Computed values

PBE gives the (11-20) surface of PdPtTe2 [P-3m1] (10.5 Å film) (remark: doubtful: it includes the strain energy of another functional's geometry) a specific surface energy of 0.4 J m⁻².
PBEsol gives the (100) surface of Cd4ZnS2Se3 [Imm2] (4.2 Å film) an E$_{vac}$ − E$_{CBM}$ of 3.8 eV.